First-principles data

r2SCAN on HSE06 geometries predicts that Te at the O position in m-zirconium(IV) oxide (charge -1, spin 1/2, on the O site with 3 Zr at a mean 2.09 Å, about C1 symmetry, nucleus: Zr with 7 O at 2.04 to 2.30 Å, 3.07 Å from the atom with the most spin) (remark: not checked against measurements) has a CQ(⁹¹Zr) of 4.63 MHz.
r2SCAN on HSE06 geometries predicts that Co on Hf's site in HfZrO4 (Pc) (polar orthorhombic phase, Hf and Zr in alternate (001) planes, charge -1, spin 2, about C1 symmetry, nucleus: Zr with 7 O at 2.00 to 2.29 Å, 3.54 Å from the atom with the most spin) (remark: not checked against measurements; the sign means little, as η is near 1) has a CQ(⁹¹Zr) of -22.9 MHz.